Computed values

formula & space group & case & method & remark & result \\
\hline
sphalerite-structure AlN:(Zn,Ta) with 4.17 at.% Zn and 2.08 at.% Ta relative to all cations & - & stress-free, one quasi-random Al45Zn2TaN48 cell & PBEsol & not checked against measurements & lattice constant a 4.395 Å \\
Si3Ge (P-4m2) with In on 0.694% of the Si sites (2.5×10²⁰ cm⁻³) & - & ordered alloy, periodic array of neutral dopants, site beside 2 Si and 2 Ge, at the undoped r2SCAN lattice, site symmetry mm2, no spin-orbit coupling & r2SCAN & the same calculation in HSE06 missed its lab check; another form is close in energy, and other methods may prefer it & calculated Δ(EC − EV) on doping for the host-like band edges -0.079 eV \\
α-quartz SiO2 & P3221, No. 154 & C_O–P_Si center, charge +1, spin 1, about C1 symmetry, nucleus: O with 2 Si at 1.61 to 1.62 Å, 2.7 Å from the atom with the most spin & DD-PBE0 on HSE06 geometries & - & isotropic hyperfine parameter a for ¹⁷O -10.7 MHz; ¹⁷O axial hyperfine parameter b with A∥ = a + 2b -2.15 MHz; CQ(¹⁷O) -5.24 MHz; site spin magnetisation (Voronoi-cell integration) 0.029 electrons \\
bare m-ZrO2(-111) surface & - & surface Zr atom (bonded to 6 O, and to 2 F of the adsorbate; 0.4 Å below the adsorbate-free surface's top heavy atom) beside reacted XeF2 (split into Xe (on Zr) and 2 × F (on Zr)), coverage 0.75 per nm² & r²SCAN on r²SCAN+rVV10 geometries & other products may be lower & ground-state partial charge on Zr from Bader analysis 2.69 e; Bader charge of Zr with the core hole (hole charge included) 2.76 e \\